ordered In0.5Ga0.5Se (P-6m2, hexagonal), -0.8% biaxial strain parallel to (0001) by r2SCAN+D3(BJ) => volume 26.7 Å³ per atom
RuCo2Si3 (P4/mmm, tetragonal) by DFT-PBEsol => volume 11.1 Å³ per atom
Pb2HfSnO6 (P4mm, tetragonal) by DFT-PBE => volume 14.4 Å³ per atom
KBr (Pm-3m) by DFT-HSE06 => computed band gap 5.07 eV [measured: KBr (phase not stated): band gap = 7.4 eV (from Wannier series limit, n=1 and 2 lines, optical exciton series)]
In3GaTe2Se2 (F222), +1% uniaxial strain along [001] by DFT-HSE06 => computed smallest direct gap 0.436 eV
Ga2Al2P3As (Pm, monoclinic), +2.4% biaxial strain parallel to (100) by DFT-PBEsol => mean electron mass 0.11 electron masses
SbAlPAs (P3m1, trigonal) by DFT (LDA) => volume 25.9 Å³ per atom
PdNiGeSi (P21/m, monoclinic) by DFT-r2SCAN (remark: doubtful: it includes the strain energy of another functional's geometry) => energy of formation -0.40 eV per atom